Simulation summary

Task: estimate the DFT (r2SCAN) result for monoclinic BiIn2SbO4 (P2/m).
Answer: energy relative to the composition-weighted average of InBiO2 and InSbO2 in their R-3m forms -4.372 meV per atom